Calculated properties

formula; symmetry; functional; remark; energy of mixing from AlBN2 and AlBP2 in the P-6m2 structure [meV/atom]
Al2B2PN3; P-6m2; rVV10; doubtful: the cell and its end members may not have kept one structure; 1174
Al2B2P3N; P-6m2; rVV10; doubtful: the cell and its end members may not have kept one structure; 6.561